Computed values

zinc-blende GaN [F-43m], (110) surface, 9.6 Å film; GGA-PBE; surface energy σ: 1.70 J m⁻²
Zn2SeS [P3m1], (11-20) surface, 5.8 Å film; GGA-PBEsol; surface energy σ: 0.43 J m⁻²
CHfN2Ti2(010) surface [Imm2, no. 44], 6.5-Å-thick slab; RPBE (remark: doubtful: it includes the strain energy of another functional's geometry); surface energy σ: 1.23 J m⁻²
HfN2Nb(11-20) surface [P-3m1, no. 164], 7.5-Å-thick slab; DFT-LDA; surface energy σ: 3.03 J m⁻²
Cu2Ni(110) surface [Fm-3m, no. 225], 11.3-Å-thick slab; DFT-LDA; surface energy σ: 1.70 J m⁻²
Al3AsP2(100) surface [I-4m2, no. 119], 3.9-Å-thick slab; PET-OMat-S (machine-learned potential); surface energy σ: 0.65 J m⁻²
GaNi2Sb(100) surface [Pmn21, no. 31], 5.5-Å-thick slab; GGA-PBEsol; surface energy σ: 1.40 J m⁻²
CdZn4Se5 [R3m], (11-20) surface, 4.0 Å film; PET-OMAD-S (machine-learned potential); surface energy σ: 0.30 J m⁻²
chalcopyrite zinc silicon diphosphide(110) surface [I-42d, no. 122], 9.6-Å-thick slab; PW91 (remark: doubtful: it includes the strain energy of another functional's geometry); surface energy σ: 0.83 J m⁻²
rocksalt lead monotelluride(001) surface [Fm-3m, no. 225], 19.3-Å-thick slab; r²SCAN; surface energy σ: 0.20 J m⁻²
Al9Ir2(001) surface [P21/c, no. 14], 8.7-Å-thick slab; PET-MAD-S 1.6 (machine-learned potential); surface energy σ: 1.79 J m⁻²
N2NbTi(10-10) surface [P-3m1, no. 164], 7.6-Å-thick slab; AM05 (remark: doubtful: it includes the strain energy of another functional's geometry); surface energy σ: 2.12 J m⁻²